DFT results

| Compound | Symmetry | System | Functional | Remark | κ_lat at room temperature with boundary scattering (L = 20 nm) [W/(m·K)] | κ_lat at room temperature with boundary scattering (L = 100 nm) [W/(m·K)] | κ_lat at room temperature with boundary scattering (L = 1000 nm) [W/(m·K)] |
|---|---|---|---|---|---|---|---|
| 3C-SiC | F-43m | P on Si's site, charge +1, no free-carrier scattering, 1e20 defects/cm³ | HSE06 (partly with r2SCAN force constants) + T-matrix and Boltzmann transport | the same calculation in r2SCAN missed its lab check on dopants that give free carriers; the defect's scattering is probably a little low | 38.4 | 116 | 284 |